Task: estimate the HISS result for a neutral vacancy on the Al sublattice (V_Al) (next to 6 Al, 3 Cu and 3 Ti) in AlCuTi2 [P3m1, #156] (periodic cell with 32 atoms).
Answer: density of states within about 0.4 eV of the Fermi level 0.600 states/eV per atom

Task: estimate the r2SCAN+D3(BJ)-ATM+SOC result for Tl on the In site (Tl_In) in Ga2In2Mg [P4/mbm, #127] (site fraction 1/12).
Answer: density of states within about 0.4 eV of the Fermi level 0.413 states/eV per atom

Task: estimate the r²SCAN result for a neutral Si-on-Ni antisite (Si_Ni) in NiHf2Si3 [Fmmm, #69] (periodic cell with 36 atoms).
Answer: density of states within about 0.4 eV of the Fermi level 0.300 states/eV per atom

Q: What does r²SCAN give for a sheet of NiCuS4?
A: The density of states within about 0.4 eV of the Fermi level is 0.395 states/eV per atom.

Q: What does BLYP give for Cr2W [Fd-3m, #227]?
A: The density of states within about 0.4 eV of the Fermi level is 1.315 states/eV per atom.

Q: What does HSE06 give for a neutral vacancy on the Cu sublattice (V_Cu) (next to 9 Cu and 3 Si) in Cu5Si [P-62m, #189] (periodic cell with 36 atoms)?
A: The density of states within about 0.4 eV of the Fermi level is 0.258 states/eV per atom.

Task: estimate the HSE06 result for Ag on the Ir site (Ag_Ir) in IrTaSi [Pnma, #62] (doped with 12.5% silver).
Answer: density of states within about 0.4 eV of the Fermi level 0.243 states/eV per atom

Task: estimate the HSEsol result for Al2PtCo [P21, #4].
Answer: density of states within about 0.4 eV of the Fermi level 0.194 states/eV per atom, spin polarisation near the Fermi level -22.85 %, largest spin moment on one atom 1.444 μB and energy of mixing from PtAl and CoAl in the P213 structure -120.9 meV/atom

Task: estimate the r²SCAN result for Tl on the In site (Tl_In) (11-fold site) in In4Ag6Sr [P3, #143] (site fraction 1/12).
Answer: density of states within about 0.4 eV of the Fermi level 0.373 states/eV per atom

Task: estimate the HSE06 result for a neutral Al vacancy in YCuAl2 [C2/m] (36-atom cell).
Answer: density of states within about 0.4 eV of the Fermi level 0.418 states/eV per atom

Q: What does N12 give for RuCaO3 [P6322, #182]?
A: The density of states within about 0.4 eV of the Fermi level is 0.593 states/eV per atom, the shear modulus (Hill average) is 55.88 GPa, the Young's modulus (Hill average) is 144.6 GPa, the elastic constant C11 is 155.7 GPa, the elastic constant C12 is 81.87 GPa and the elastic constant C13 is 63.16 GPa.

Q: What does LDA (VWN) give for fcc Ir [Fm-3m]?
A: The density of states within about 0.4 eV of the Fermi level is 0.896 states/eV per atom.

Q: What does PBEsol give for RuZr5 [P4/mmm, #123]?
A: The density of states within about 0.4 eV of the Fermi level is 1.107 states/eV per atom.

Task: estimate the PBEsol result for Al6Cu2CoRh [P3m1, #156].
Answer: density of states within about 0.4 eV of the Fermi level 0.346 states/eV per atom

Task: estimate the PBEsol result for a neutral Sn interstitial (Sn_i) in SnInAg6 [P-6m2, #187] (periodic cell with 24 atoms) (remark: doubtful).
Answer: density of states within about 0.4 eV of the Fermi level 0.267 states/eV per atom

Q: What does M11-L give for Li on the Mg site (Li_Mg) in CuNiMg4 [P4/mcc, #124] (doped with 12.5% lithium)?
A: The density of states within about 0.4 eV of the Fermi level is 0.390 states/eV per atom.

Q: What does r²SCAN give for Ag on the Zn site (Ag_Zn) in Zn2Sr [P6/mmm, #191] (site fraction 1/24)?
A: The density of states within about 0.4 eV of the Fermi level is 0.657 states/eV per atom.

Task: estimate the optB86b-vdW result for Al3ZnCa3Ge2 [P-62m, #189].
Answer: density of states within about 0.4 eV of the Fermi level 0.321 states/eV per atom

Q: What does HSEsol give for Sr2MgIn3Al4 [P-4m2]?
A: The density of states within about 0.4 eV of the Fermi level is 0.220 states/eV per atom.

Task: estimate the r2SCAN-L result for CuPt4Ca2Ge3 [P-4m2, #115].
Answer: density of states within about 0.4 eV of the Fermi level 0.487 states/eV per atom

Task: estimate the PBEsol result for CuYMg4 [Cmmm, #65].
Answer: density of states within about 0.4 eV of the Fermi level 0.536 states/eV per atom

Task: estimate the PBEsol result for a neutral Sn-on-Si antisite (site 3 of 3) in SnGePbSi5 [Cm] (32-atom cell).
Answer: density of states within about 0.4 eV of the Fermi level 0.109 states/eV per atom

Q: What does HSE06 give for Bi on the Ge site (Bi_Ge) (next to 2 Ge, 3 Si and 5 W) in MoW4Ge5Si5 [P1, #1] (site fraction 1/10)?
A: The density of states within about 0.4 eV of the Fermi level is 0.134 states/eV per atom.

Task: estimate the PBEsol result for Hf on the Sc site (Hf_Sc) in Al3Cu2Sc [P6/mmm, #191] (doped with 25% hafnium) (remark: doubtful: the k-mesh, or the interpolation on it, may be too coarse).
Answer: density of states within about 0.4 eV of the Fermi level 0.323 states/eV per atom